Simulation summary

According to r2SCAN, Ta_Cu at the (111) extrinsic stacking fault in cubic Cu [Fm-3m, #225] has a Bader charge of Ta (on the site nearest the fault plane) of 1.18 e, a distance from Ta to its nearest atom (on the site nearest the fault plane) of 2.581 Å, a Bader charge of Ta (far from the fault) of 1.18 e, a distance from Ta to its nearest atom (far from the fault) of 2.581 Å and a relaxation volume (far from the fault) of 7.9 Å³.